Calculated properties

Crystal; System; Method; Remark; log10(θ) at adsorption-desorption equilibrium for the intact molecule, 250 °C, reactions ignored
bare W(110); "bis(tert-butylimido)bis(dimethylamido)molybdenum adsorbed on a full inhibitor layer of trimethoxy(propyl)silane (bound by Si(nPr)(OMe)3 → SiC5H13O2* + CH2O* + ½ H2; 2.0 per nm²), less one molecule per cell,, 1.48 nm² cell, gas at 10 Pa"; transition-state theory on r2SCAN+rVV10; "not checked against measurements; the reference layer relaxed to a lower form; with estimated vibrations"; -0.2
a-SiO2 with a surface OH coverage of 4.1 per nm²; "H2 adsorbed on a full inhibitor layer of 2,2,6,6-tetramethyl-3,5-heptanedione (enol) (bound by Hthd + OH* → C11H19O2* + H2O; 1.4 per nm²), surface cell area 1.45 nm², p = 10 Pa"; transition-state theory on optB88-vdW//r2SCAN+rVV10; "r2SCAN+rVV10 missed its lab check on layers' densities and losses; one patch of a glass that a learned potential made; the reference surface relaxed to a lower form; the slab has a lower form"; -8.3
pristine (100) surface of TiN; "bis(ethylcyclopentadienyl)ruthenium adsorbed on a full inhibitor layer of methanethiol (bound by MeSH → CH3S* + ½ H2; 6.2 per nm²), surface cell area 1.78 nm², p = 10 Pa"; transition-state theory on r2SCAN+rVV10; "not checked against measurements; with estimated vibrations"; -7.8
amorphous HfO2 with 6.7 OH per nm²; "(cyclopentadienyl)tris(dimethylamido)hafnium adsorbed on a full inhibitor layer of hexafluoroacetylacetone (enol) (bound by Hhfac + OH* → C5HO2F6* + H2O; 2.5 per nm²), less one molecule per cell,, 1.19 nm² cell, gas at 10 Pa"; transition-state theory on HSE06-D3(BJ)//r2SCAN+rVV10; "not checked against measurements; one patch of a glass that a learned potential made; the reference layer relaxed to a lower form; with estimated vibrations"; -6.5